DFT results

* Ni₉Ir₂Cr (space group P4/mmm): PBEsol lowest optical phonon at the zone centre (negative if imaginary) 93.17 cm⁻¹
* Sn3Si2GeN8 (space group Cm), at 10 GPa: SCAN+rVV10 mean electron mass 0.31 m_e
* Ni₇Mo (space group P6̄m2), -0.5% biaxial strain in the (0001) plane: HSE12s volume 10.8 Å³/atom
* La4BiS7 (space group P-4m2): PET-OMat-S (machine-learned potential) volume 24.1 Å³/atom
* InRuS₄ (space group P2₁/c): PBEsol+DMFT largest lasting moment of a d shell in the paramagnet 0.155 μB, largest instantaneous moment of a d shell 1.378 μB, mass enhancement of the quasiparticles 1.074
* Pt₅Ta₃ (space group Cmmm): r²SCAN energy of formation -0.63 eV/atom
* KHSe (space group P21/m), on the lattice of RbHSe: r²SCAN calculated smallest direct gap 3.043 eV
* CI₃F (space group Pnma), at 4.5 GPa: HSE06+D3(BJ) calculated smallest direct gap 2.610 eV, hole mass (harmonic mean over directions) 0.728 m_e